DFT results

Cr2PrLaO8 (No. 119) by r2SCAN+U -> effective valence band density of states (300 K) 1.4e+20 cm^-3, energy separation to the next valence band of the same spin 2.26 eV, energy separation between the spin-up and spin-down valence-band maxima 0.03 eV
Cs2VBr5 (I4mm) by r2SCAN+U+rVV10 -> effective valence band density of states (300 K) 3.4e+20 cm^-3, energy separation to the next valence band of the same spin 0.08 eV, energy separation between the spin-up and spin-down valence-band maxima 0.52 eV
FeGdNaH6 (No. 216) by DFT (r2SCAN) -> effective valence band density of states (300 K) 7.6e+21 cm^-3, energy separation to the next valence band of the same spin 0.00 eV, energy separation between the spin-up and spin-down valence-band maxima 0.06 eV
V10BaO17 (No. 15) by r2SCAN+U -> effective valence band density of states (300 K) 8.9e+20 cm^-3, energy separation to the next valence band of the same spin 0.00 eV, energy separation between the spin-up and spin-down valence-band maxima 0.06 eV
MgMn5Cr(PO4)6 (P1) by r2SCAN+U -> effective valence band density of states (300 K) 2.2e+20 cm^-3, energy separation to the next valence band of the same spin 0.13 eV, energy separation between the spin-up and spin-down valence-band maxima 0.06 eV
Li4Ni3SnO8 (C2/m) by r2SCAN+U -> effective valence band density of states (300 K) 4.2e+19 cm^-3, energy separation to the next valence band of the same spin 0.00 eV, energy separation between the spin-up and spin-down valence-band maxima 0.88 eV
IrRb2Br4F2 (No. 139) by r2SCAN+rVV10 -> effective valence band density of states (300 K) 1.6e+20 cm^-3, energy separation to the next valence band of the same spin 0.28 eV, energy separation between the spin-up and spin-down valence-band maxima 0.27 eV
CsTlVCl6 (C2) by r2SCAN+U+rVV10 -> effective valence band density of states (300 K) 1.4e+20 cm^-3, energy separation to the next valence band of the same spin 0.15 eV, energy separation between the spin-up and spin-down valence-band maxima 0.14 eV